Computed values

1. Ti4TaNb3C8 (space group C2/m), neutral Nb vacancy (site 1 of 2), 48-atom cell: HSE12s electronic density of states near the Fermi level (within about 0.4 eV) 0.182 states/eV per atom
2. epsilon-Fe₅Al₈, aluminum-site indium (11-fold site), on 1 of 16 sublattice sites: DFT-r2SCAN electronic density of states near the Fermi level (within about 0.4 eV) 0.377 states/eV per atom, spin polarization P close to the Fermi level -36.85 %, net spin magnetic moment per cell 16.62 μB, largest local spin magnetic moment μ_spin 2.326 μB
3. hexagonal Mo₄Cr₃ (space group P6/mmm), neutral molybdenum vacancy defect (15-fold site), 28-atom supercell: DFT-HSE06 electronic density of states near the Fermi level (within about 0.4 eV) 0.589 states/eV per atom
4. trigonal Zr₂In₉ (space group P3̄m1), zirconium-site niobium, on 1 of 6 sublattice sites: HSE03 electronic density of states near the Fermi level (within about 0.4 eV) 0.377 states/eV per atom
5. hexagonal Ti₂Sn (space group P6₃/mmc), tin-site lutetium, on 1 of 12 sublattice sites: DFT-HSE06 electronic density of states near the Fermi level (within about 0.4 eV) 0.484 states/eV per atom
6. tetragonal Sr₂Ag₄In₃Al (space group P4̄m2), neutral silver self-interstitial, 30-atom supercell: SOGGA11 electronic density of states near the Fermi level (within about 0.4 eV) 0.466 states/eV per atom
7. A15 V₃Sb, antimony-site lead, on 1 of 8 sublattice sites: DFT-PBEsol electronic density of states near the Fermi level (within about 0.4 eV) 0.911 states/eV per atom
8. orthorhombic TaW₆Mo (space group Cmmm), molybdenum-site chromium, on 1 of 4 sublattice sites: DFT-PBEsol electronic density of states near the Fermi level (within about 0.4 eV) 0.432 states/eV per atom
9. tetragonal UPS (space group P4/nmm), sulfur-site nitrogen, on 1 of 8 sublattice sites: DFT-r2SCAN electronic density of states near the Fermi level (within about 0.4 eV) 0.770 states/eV per atom, spin polarization P close to the Fermi level 80.87 %, net spin magnetic moment per cell 20.28 μB, largest local spin magnetic moment μ_spin 2.527 μB
10. TaPt2S3Se3 (space group P3m1), neutral O interstitial, 36-atom cell: r2SCAN+D3(BJ) electronic density of states near the Fermi level (within about 0.4 eV) 0.146 states/eV per atom
11. trigonal NaBa₃Ru₂O₉ (space group P3̄m1), barium-site strontium (site 1 of 2), on 1 of 6 sublattice sites: HLE17 electronic density of states near the Fermi level (within about 0.4 eV) 0.709 states/eV per atom
12. ScHf3Pt12 (space group P4/mmm), neutral Hf-on-Pt antisite (site 1 of 5), 32-atom cell: MS1 electronic density of states near the Fermi level (within about 0.4 eV) 0.277 states/eV per atom
13. tetragonal CoAl₅ (space group I4/mcm), cobalt-site manganese, on 1 of 4 sublattice sites: DFT-r2SCAN electronic density of states near the Fermi level (within about 0.4 eV) 0.353 states/eV per atom, spin polarization P close to the Fermi level -15.97 %, net spin magnetic moment per cell 1.83 μB, largest local spin magnetic moment μ_spin 2.053 μB
14. MgZr3N (space group Pmmm), neutral B interstitial, 30-atom cell: rev-vdW-DF2 electronic density of states near the Fermi level (within about 0.4 eV) 0.570 states/eV per atom
15. cubic Ca₃AlO (space group Pm3̄m), calcium-site tantalum, on 1 of 24 sublattice sites: DFT-r2SCAN (remark: doubtful) electronic density of states near the Fermi level (within about 0.4 eV) 0.414 states/eV per atom
16. monoclinic VMoSb₄ (space group Cm): DFT-HSE06 electronic density of states near the Fermi level (within about 0.4 eV) 0.312 states/eV per atom
17. cubic PdCu₄In (space group F4̄3m): AM05 electronic density of states near the Fermi level (within about 0.4 eV) 0.366 states/eV per atom
18. hexagonal Zn₄Al₃ (space group P6₃/m), neutral aluminum-on-zinc antisite defect (next to 3 Al and 9 Zn), 28-atom supercell: HISS electronic density of states near the Fermi level (within about 0.4 eV) 0.310 states/eV per atom
19. tetragonal uranium oxysulfide (space group P4/nmm): AM05+U (remark: doubtful) electronic density of states near the Fermi level (within about 0.4 eV) 0.037 states/eV per atom, spin polarization P close to the Fermi level 51.37 %
20. orthorhombic Sc₄AuGa₃ (space group Pmm2), neutral scandium self-interstitial, 32-atom supercell: N12 electronic density of states near the Fermi level (within about 0.4 eV) 0.877 states/eV per atom
21. D019 Ti₃In: MVS electronic density of states near the Fermi level (within about 0.4 eV) 0.985 states/eV per atom
22. hexagonal LaZnSi (space group P6₃/mmc), silicon-site germanium, on 1 of 12 sublattice sites: DFT-PBEsol electronic density of states near the Fermi level (within about 0.4 eV) 0.638 states/eV per atom
23. NiAs-type IrSb, iridium-site ruthenium, on 1 of 24 sublattice sites: DFT-PBEsol electronic density of states near the Fermi level (within about 0.4 eV) 0.496 states/eV per atom
24. orthorhombic ZrNiB₄ (space group Cmmm), nickel-site cobalt, on 1 of 4 sublattice sites: DFT-PBEsol electronic density of states near the Fermi level (within about 0.4 eV) 0.306 states/eV per atom